Calculated properties

At the r2SCAN+rVV10 level, Ca2SrBr6 [C2/m] shows a ⟨q_Bader⟩(Sr) of 1.58 e, a ⟨q_Bader⟩(Ca) of 1.57 e and a ⟨q_Bader⟩(Br) of -0.79 e.

According to r2SCAN meta-GGA, AlNiLa4 [P2_1/m] has a ⟨q_Bader⟩(La) of 0.80 e, a ⟨q_Bader⟩(Ni) of -1.60 e and a ⟨q_Bader⟩(Al) of -1.59 e.

At the r2SCAN+U+rVV10 level, WRb2Br2Cl4 [I4/mmm] shows a ⟨q_Bader⟩(Rb) of 0.87 e, a ⟨q_Bader⟩(W) of 2.04 e, a ⟨q_Bader⟩(Br) of -0.61 e and a ⟨q_Bader⟩(Cl) of -0.64 e.

At the r2SCAN+rVV10 level, KRb2SbS4 [I-42m] shows a ⟨q_Bader⟩(Rb) of 0.82 e, a ⟨q_Bader⟩(K) of 0.82 e, a ⟨q_Bader⟩(Sb) of 1.62 e and a ⟨q_Bader⟩(S) of -1.02 e.

According to r2SCAN meta-GGA, Y5Ca3Se8 [R-3m] has a ⟨q_Bader⟩(Ca) of 1.42 e, a ⟨q_Bader⟩(Y) of 1.73 e and a ⟨q_Bader⟩(Se) of -1.62 e.

According to r2SCAN meta-GGA, Sn5Ni2Sc4 [P2/m] has a ⟨q_Bader⟩(Sc) of 1.47 e, a ⟨q_Bader⟩(Ni) of -1.24 e and a ⟨q_Bader⟩(Sn) of -0.68 e.

According to r2SCAN meta-GGA, Pd4Cu3O12 [Im-3] has a ⟨q_Bader⟩(Cu) of 1.35 e, a ⟨q_Bader⟩(Pd) of 1.55 e and a ⟨q_Bader⟩(O) of -0.86 e.

At the r2SCAN meta-GGA level, V3RhS6 [P-1] shows a ⟨q_Bader⟩(Rh) of 0.56 e, a ⟨q_Bader⟩(V) of 1.53 e and a ⟨q_Bader⟩(S) of -0.86 e.

At the r2SCAN meta-GGA level, Y-124 [Cmmm] shows a ⟨q_Bader⟩(Ba) of 1.57 e, a ⟨q_Bader⟩(Y) of 2.24 e, a ⟨q_Bader⟩(Cu) of 1.11 e and a ⟨q_Bader⟩(O) of -1.22 e.

According to r2SCAN+rVV10, La4SiAs2S [P2/m] has a ⟨q_Bader⟩(La) of 1.63 e, a ⟨q_Bader⟩(Si) of -1.74 e, a ⟨q_Bader⟩(As) of -1.67 e and a ⟨q_Bader⟩(S) of -1.43 e.

According to r2SCAN+rVV10, NiNF [P-3m1] has a ⟨q_Bader⟩(Ni) of 1.26 e, a ⟨q_Bader⟩(N) of -0.56 e and a ⟨q_Bader⟩(F) of -0.71 e.

At the r2SCAN meta-GGA level, Pt2MgBa3O9 [P6_3/mmc] shows a ⟨q_Bader⟩(Ba) of 1.61 e, a ⟨q_Bader⟩(Mg) of 1.78 e, a ⟨q_Bader⟩(Pt) of 1.70 e and a ⟨q_Bader⟩(O) of -1.11 e.

At the r2SCAN meta-GGA level, HgZnO2 [I-42d] shows a ⟨q_Bader⟩(Hg) of 0.93 e, a ⟨q_Bader⟩(Zn) of 1.30 e and a ⟨q_Bader⟩(O) of -1.11 e.

At the r2SCAN meta-GGA level, Ga5AuMg [P4/mmm] shows a ⟨q_Bader⟩(Mg) of 1.58 e, a ⟨q_Bader⟩(Au) of -1.07 e and a ⟨q_Bader⟩(Ga) of -0.10 e.

According to r2SCAN meta-GGA, RhBiO3 [Cmcm] has a ⟨q_Bader⟩(Bi) of 1.92 e, a ⟨q_Bader⟩(Rh) of 1.32 e and a ⟨q_Bader⟩(O) of -1.08 e.

According to r2SCAN+U, Cs6Ni5F16 [Cmce] has a ⟨q_Bader⟩(Cs) of 0.93 e, a ⟨q_Bader⟩(Ni) of 1.45 e and a ⟨q_Bader⟩(F) of -0.80 e.

At the r2SCAN meta-GGA level, VUSr2S6 [P-1] shows a ⟨q_Bader⟩(Sr) of 1.59 e, a ⟨q_Bader⟩(U) of 2.13 e, a ⟨q_Bader⟩(V) of 1.59 e and a ⟨q_Bader⟩(S) of -1.15 e.

According to r2SCAN meta-GGA, ZrScCSe [P6_3mc] has a ⟨q_Bader⟩(Sc) of 1.68 e, a ⟨q_Bader⟩(Zr) of 1.86 e, a ⟨q_Bader⟩(C) of -2.22 e and a ⟨q_Bader⟩(Se) of -1.32 e.

At the r2SCAN meta-GGA level, NaYSi2O6 [P21/c] shows a ⟨q_Bader⟩(Na) of 0.90 e, a ⟨q_Bader⟩(Y) of 2.33 e, a ⟨q_Bader⟩(Si) of 3.32 e and a ⟨q_Bader⟩(O) of -1.65 e.

According to r2SCAN+rVV10, C5H11NO5 [Cc] has a ⟨q_Bader⟩(C) of 0.79 e, a ⟨q_Bader⟩(H) of 0.32 e, a ⟨q_Bader⟩(O) of -1.26 e and a ⟨q_Bader⟩(N) of -1.13 e.

According to r2SCAN meta-GGA, neodymium heptatantalate [P-6c2] has a ⟨q_Bader⟩(Nd) of 2.31 e, a ⟨q_Bader⟩(Ta) of 3.07 e and a ⟨q_Bader⟩(O) of -1.25 e.

At the r2SCAN+rVV10 level, Rb2CsH3 [P-3m1] shows a ⟨q_Bader⟩(Cs) of 0.75 e, a ⟨q_Bader⟩(Rb) of 0.77 e and a ⟨q_Bader⟩(H) of -0.77 e.

According to r2SCAN+rVV10, La2CaAs2 [P4/mbm] has a ⟨q_Bader⟩(La) of 1.36 e and a ⟨q_Bader⟩(As) of -1.78 e.

At the r2SCAN+rVV10 level, BaZr3Se6 [P21/m] shows a ⟨q_Bader⟩(Ba) of 1.41 e, a ⟨q_Bader⟩(Zr) of 1.88 e and a ⟨q_Bader⟩(Se) of -1.18 e.